First-principles data

B3LYP-D4/C-PCM with no outer waters predicts that aqueous [Ge(C2H5O2)(OH)3] (tetrahedral, singlet, ligand bound by 1 alcohol O, protonated at alcohol O; ligand, in any protonation state: ethylene glycol) has a bond length from Ge to the ligand's alcohol O of 1.785 Å, a shortest bond distance r(Ge–OH) of 1.775 Å and a max. germanium–hydroxide bond length r(Ge–OH) of 1.781 Å.